At the RPBE level, interstitial N at the (101) twin boundary in MnP-type NiSi (one solute atom per 1.01 nm²) (remark: not checked against measurements) shows a minimum segregation energy over all sites, referenced to an interstitial site in bulk NiSi (negative = attractive) of -1.48 eV.